Calculated properties

With rev-vdW-DF2, we obtain for Co(iPr-dad)2 adsorbed on Co/Si-terminated CoSi(100) precovered with 20.5 Co per nm² (1.56 nm² cell, iPr-dad: 1,4-diisopropyl-1,4-diazabutadiene) an internal C-H bond length of the adsorbate of 1.20 Å and a r<sub>max</sub>(Co–N), adsorbate-internal bonds of 1.99 Å.
Calculations on CH<sub>4</sub> on Co/Si-terminated CoSi<sub>2</sub>(110) with rev-vdW-DF2 yield an internal C-H bond length of the adsorbate of 1.10 Å.
Calculations on adsorbed SiCl<sub>3</sub>CH<sub>3</sub> on Si-terminated tetragonal MoSi<sub>2</sub>(112) with rev-vdW-DF2 yield an internal C-H bond length of the adsorbate of 1.10 Å, an internal C-Si bond length of the adsorbate of 1.85 Å and a r<sub>max</sub>(Si–Cl), adsorbate-internal bonds of 2.07 Å.
With rev-vdW-DF2, we obtain for CH<sub>3</sub>F on Rh(211) an internal C-H bond length of the adsorbate of 1.10 Å and an internal C-F bond length of the adsorbate of 1.43 Å.
Calculations on SiH<sub>3</sub>CH<sub>3</sub> on Ni/Si-terminated NiSi(111) with rev-vdW-DF2 yield an internal C-H bond length of the adsorbate of 1.10 Å, an internal C-Si bond length of the adsorbate of 1.87 Å and a r<sub>max</sub>(Si–H), adsorbate-internal bonds of 1.54 Å.
Calculations on SiBr<sub>3</sub>CH<sub>3</sub> on the Si-terminated (10-12) surface of TaSi<sub>2</sub> with rev-vdW-DF2 yield an internal C-H bond length of the adsorbate of 1.10 Å, an internal C-Si bond length of the adsorbate of 1.85 Å and an internal Si-Br bond length of the adsorbate of 2.23 Å.
Calculations on Al(CH<sub>3</sub>CH(CH<sub>2</sub>)CH<sub>3</sub>)2(acetylacetonate) adsorbed on CoAl(110) with mixed Al–Co termination (acac: acetylacetonate) with rev-vdW-DF2 yield an internal C-H bond length of the adsorbate of 1.17 Å, a r<sub>max</sub>(Al–O), adsorbate-internal bonds of 1.86 Å and a r<sub>max</sub>(C–O), adsorbate-internal bonds of 1.47 Å.
With rev-vdW-DF2, we obtain for Co(CH<sub>2</sub>CHCH<sub>2</sub>)(CO)<sub>3</sub> on Co(0001) an internal C-H bond length of the adsorbate of 1.14 Å and a r<sub>max</sub>(C–O), adsorbate-internal bonds of 1.23 Å.
With rev-vdW-DF2, we obtain for SiH<sub>3</sub>CH<sub>3</sub>/PtSi(011), Si-terminated, axes b < a < c an internal C-H bond length of the adsorbate of 1.10 Å, an internal C-Si bond length of the adsorbate of 1.88 Å and a r<sub>max</sub>(Si–H), adsorbate-internal bonds of 1.50 Å.
With rev-vdW-DF2, we obtain for adsorbed CH<sub>4</sub> on Ru(0001) with preadsorbed CH<sub>3</sub> at 6.9 per nm² (1.02 nm² cell) an internal C-H bond length of the adsorbate of 1.10 Å.
With rev-vdW-DF2, we obtain for CH4 adsorbed on Al-terminated Al3Ti(110) an internal C-H bond length of the adsorbate of 1.10 Å.
Calculations on Al(CH<sub>3</sub>)BrCl adsorbed on Al-terminated γ-TiAl(110) with rev-vdW-DF2 yield an internal C-H bond length of the adsorbate of 1.10 Å and an internal Al-Cl bond length of the adsorbate of 2.41 Å.
Calculations on C2H6 adsorbed on Si-terminated ZrSi2(021) (axes c < a < b) with rev-vdW-DF2 yield an internal C-H bond length of the adsorbate of 1.10 Å and an internal C-C bond length of the adsorbate of 1.52 Å.
Calculations on CH3F adsorbed on Pt(111) with rev-vdW-DF2 yield an internal C-H bond length of the adsorbate of 1.10 Å and an internal C-F bond length of the adsorbate of 1.41 Å.
Calculations on CH4 adsorbed on Ir(111) precovered with 7.8 CH3 per nm² (1.03 nm² cell) with rev-vdW-DF2 yield an internal C-H bond length of the adsorbate of 1.10 Å.